Computed values

Within r²SCAN on HSE06 geometries, the fluorine–germanium complex (F<sub>i</sub>–Ge<sub>In</sub>) in bixbyite diindium trioxide (charge +1, spin 1/2, on the In site with 6 O at a mean 2.18 Å, about C1 symmetry, nucleus: Ge with 6 O at 1.86 to 2.00 Å, part of the defect, 1.89 Å from the atom with the most spin) (remark: a lower, rearranged state exists; the isotropic part lacks core polarization) is found to have an isotropic ⁷³Ge hyperfine coupling a of 13.9 MHz and an axial ⁷³Ge hyperfine coupling b (A∥ = a + 2b) of 0.41 MHz.
Within B2GP-PLYP-D3(BJ)//ωB97X-D3(BJ), gaseous NI3 (name: nitrogen triiodide) (remark: not checked against measurements) is found to have an adiabatic ionization energy of 8.21 eV, a vertical electron affinity of 2.09 eV, an adiabatic electron affinity of 2.65 eV and an anion vertical detachment energy of 2.63 eV.
Within r2SCAN, an O atom (bonded to 2 In and 1 Ga; 3.13 Å from the defect) at interstitial H (charge -1; as a hydroxyl; nearest metals Ga at 2.4 Å, In at 2.5 Å, In at 2.8 Å, Ga at 2.9 Å and Ga at 3.0 Å) in amorphous In-Ga-O with In:Ga = 1:2 (remark: not checked against measurements; a learned potential made the glass; it may ionize in a larger cell; metals trap two of the electrons, and in HSE06 such forms are almost never as stable as charge +1; without the cell's charged background, about 0.2 eV higher per unit of positive charge; with the core hole its sign may differ) is found to have an initial-state O 1s binding-energy shift (relative to its element's mean in the defect-free film) of -0.32 eV and an initial-state O 1s binding-energy shift (relative to the same atom without the defect) of -0.40 eV.
Within r²SCAN+rVV10, one Pt atom on free-standing monolayer 1H-MoSe2 with two neighbouring empty Se columns (remark: this method missed its lab check) is found to have a binding energy (at its deepest site, against the free atom, positive if bound) of 5.69 eV, an energy relative to the free atom (at the transition state for passing through) of -5.46 eV, an energy relative to bulk Pt (at its deepest site) of 0.42 eV, an energy relative to bulk Pt (at the transition state for passing through) of 0.65 eV, an energy relative to an adatom on the pristine sheet (at its deepest site) of -2.70 eV and an energy relative to an adatom on the pristine sheet (at the transition state for passing through) of -2.47 eV.
Ti at the Σ7 (0001) twist grain boundary in hcp Ru (substituting on the most open Ru site, one solute atom per 1.33 nm²) was studied in r2SCAN (remark: this method missed its lab check), where its segregation energy from a substitutional site in bulk Ru (negative if bound) equals -0.36 eV.
Within ωB97M-V//r²SCAN+rVV10 with a CCSD(T) cluster correction, the reaction N-H* + SiH4 → N-SiH3* + H2 on amorphous Si3N4 with 4.3 NH2 and 4.3 NH per nm² (1.16 nm² cell) (remark: r2SCAN+rVV10 missed its lab check on barriers; its edge-sharing tetrahedra may be unusually reactive; one patch of a glass that a learned potential made; the saddle may be that of another motion; the slab has a lower form) is found to have a transition-state energy (relative to the separated reactants) of 1.23 eV.
The etch step (*Ge)2(*GeH)SiH + HF(g) → (*Ge)2SiHF + *GeH2 (HF breaking the Si-Ge dimer bond) on H-terminated Si<sub>0.5</sub>Ge<sub>0.5</sub>(100)-(2×1) surface with one H per dimer atom (Si site with initial d(Si–H) = 1.49 Å and d(Si–Ge) = 2.38, 2.39, 2.44 Å, 1.22 nm² supercell) was studied in transition-state theory on HSE06-D3(BJ)//r²SCAN+rVV10 (remark: r2SCAN+rVV10 missed its lab check on barriers; one random arrangement of the alloy), where its log10 of the rate of crossing the barrier in s⁻¹ (from the gas at 1 Torr, per free site, 25 °C) equals -19.1, its log10 of the rate of crossing the barrier in s⁻¹ (from the gas at 1 Torr, per free site, 250 °C) equals -9.4, its log10 of the rate of crossing the barrier in s⁻¹ (from the gas at 1 Torr, per free site, 600 °C) equals -4.2, its log10 of the rate constant of crossing the barrier in s⁻¹ (from the adsorbed state, 25 °C) equals -12.8 and its log10 of the rate constant of crossing the barrier in s⁻¹ (from the adsorbed state, 250 °C) equals -2.1.
the reaction MoO(OH)Cl2* + H* → MoOCl2* + H2O* on Si-terminated hexagonal MoSi2(10-11) was studied in optB88-vdW//rev-vdW-DF2 (remark: the same calculation in rev-vdW-DF2 missed its lab check), where its activation barrier from the separately adsorbed reactants equals 1.70 eV.
The reaction Zr* + F* + Zn(C2H5)2(g) → Zr(C2H5)* + ZnF(C2H5)(g) at the added Zr atom (originally bonded to 6 F) on β-ZrF<sub>4</sub>(100) carrying one extra ZrF<sub>4</sub> formula unit (cell area 1.54 nm²) was studied in RPBE//r²SCAN+rVV10 (remark: not checked against measurements), where its reaction energy of the ligand's uptake equals 1.04 eV.
The oxygen–phosphorus complex (O<sub>i</sub>–P<sub>Si</sub>) in alpha-quartz silicon(IV) oxide in P3<sub>2</sub>21 (charge 0, spin 1/2, about C2 symmetry, nucleus: Si with 4 O at 1.61 to 1.62 Å, 3.2 Å from the atom with the most spin, mean of 2 alike) was studied in HSE06 (remark: the isotropic part lacks core polarization), where its isotropic ²⁹Si hyperfine coupling a equals 4.78 MHz and its axial ²⁹Si hyperfine coupling b (A∥ = a + 2b) equals -0.45 MHz.
Within RPBE + dilute-defect thermodynamics, Al vacancy in Al3Sc in Pm-3m (remark: the same calculation in r2SCAN missed its lab check on diffusion in compounds) is found to have an effective (Arrhenius) formation energy at 300 °C (stoichiometric crystal) of 1.08 eV, an effective (Arrhenius) formation energy at 300 °C (0.2 at.% excess Al) of 1.45 eV and an effective (Arrhenius) formation energy at 300 °C (0.2 at.% excess Sc) of 0.70 eV.
interstitial oxygen in amorphous indium gallium oxide (In:Ga = 3:1) (at a site where it rests at charge 0 as a peroxide ion, with O bonded to In at 2.13 Å, In at 2.32 Å, In at 2.38 Å, and O bonded to In at 2.14 Å, In at 2.15 Å, Fermi level at the conduction band minimum, against ½O2) was studied in DD-PBE0 (remark: a learned potential made the glass; not checked against measurements, and a related check on crystals missed; a single hole may be bound too weakly; one site in one model; includes a lasting rearrangement of the glass), where its formation energy (charge -1) equals 0.24 eV.